DFT results

We ran harmonic transition-state theory on optB88-vdW//rev-vdW-DF2 on *MoO(CH2CHCH2) → *Mo(CH2CHCH2) + *O over Mo(110) (remark: the same calculation in rev-vdW-DF2 missed its lab check on barriers) and found that its log10(k_1/s⁻¹), forward step, T = 200 °C is 4.6, its log10(k_1/s⁻¹), forward step, T = 300 °C is 6.1, its log10(k_1/s⁻¹), forward step, T = 400 °C is 7.2 and its log10 k_b (s⁻¹ per site, unit coverages) at 300 °C is 6.8.
When the reaction chain-C6* → 2 CCC* on Ru(0001) (chain-C6: a chain of bare carbon atoms) is calculated with harmonic transition-state theory on rev-vdW-DF2 (remark: this method missed its lab check on barriers), the log10(k_1/s⁻¹), forward step, T = 200 °C is -0.3, the log10(k_1/s⁻¹), forward step, T = 300 °C is 1.8, the log10(k_1/s⁻¹), forward step, T = 400 °C is 3.3 and the log10 k_b (s⁻¹ per site, unit coverages) at 300 °C is -1.0.